single tungsten adatom on Mo(110) whose surface layer is a quarter Sn by r2SCAN+rVV10 (remark: not checked against measurements; the added element's arrangement is assumed) -> hopping barrier along the easiest diffusion direction 2.071 eV, adatom–substrate atom exchange barrier 2.143 eV
one Ir atom adsorbed on the W(110) slab with an applied equibiaxial tensile strain of 3% by PBEsol (remark: not checked against measurements) -> hopping barrier along the easiest diffusion direction 0.880 eV
single ruthenium adatom on ruthenium (0001) with cobalt on a quarter of the top-layer lattice sites by r2SCAN+rVV10 (remark: not checked against measurements; the added element's arrangement is assumed) -> hopping barrier along the easiest diffusion direction 0.561 eV
a single Ru adatom on Co(0001) with Mn in a quarter of its top layer by r2SCAN+rVV10 (remark: not checked against measurements; functionals disagree on its spin; the added element's arrangement is assumed) -> hopping barrier along the easiest diffusion direction 1.173 eV, adatom–substrate atom exchange barrier 1.532 eV
silicon adatom on copper (100) by PBEsol (remark: the same calculation in r2SCAN+rVV10 missed its lab check on barriers) -> hopping barrier along the easiest diffusion direction 0.948 eV, adatom–substrate atom exchange barrier 0.622 eV
isolated Ag atom on 2×1-reconstructed Si(100) with each dimer atom capped by one Cl by HSE06//r2SCAN+rVV10 (remark: the same calculation in r2SCAN+rVV10 missed its lab check on barriers; may depend on the cell and k-mesh) -> hopping barrier along the easiest diffusion direction 0.217 eV, hopping diffusion barrier E_hop along the next-easiest direction after the easiest 0.538 eV
ruthenium adatom on rhodium (100) by r2SCAN+rVV10 (remark: this method missed its lab check on barriers; the program warned about an electronic state; functionals disagree on its spin) -> hopping barrier along the easiest diffusion direction 1.009 eV, adatom–substrate atom exchange barrier 1.083 eV
single Mo adatom on uncoated InP(110) by PBEsol (remark: the same calculation in r2SCAN+rVV10 missed its lab check on barriers; the adatom is metastable, as it's lower once it enters or rearranges the surface; it may sink or react before it hops; it lies within the top layers, so is no ordinary adatom; assumes that the spin changes freely along the path; functionals disagree on its spin) -> hopping barrier along the easiest diffusion direction 0.993 eV, hopping diffusion barrier E_hop along the next-easiest direction after the easiest 2.107 eV
single ruthenium adatom on Ta(110) whose surface layer is a quarter Cu by PBEsol (remark: not checked against measurements; the added element's arrangement is assumed) -> hopping barrier along the easiest diffusion direction 1.078 eV, adatom–substrate atom exchange barrier 0.596 eV
adsorbed Rh monomer on clean θ-TaN(0001) (Ta-terminated) by rev-vdW-DF2 (remark: the same calculation in r2SCAN+rVV10 missed its lab check on barriers) -> hopping barrier along the easiest diffusion direction 0.465 eV
single Sb adatom on monolayer MoS2 by rev-vdW-DF2 (remark: the same calculation in r2SCAN+rVV10 missed its lab check on barriers; the search for paths was incomplete; a saddle lies slightly off the traced path; assumes that the spin changes freely along the path) -> hopping barrier along the easiest diffusion direction 0.176 eV
germanium adatom on iridium (111) by RPBE (remark: the same calculation in r2SCAN+rVV10 missed its lab check on barriers) -> hopping barrier along the easiest diffusion direction 0.166 eV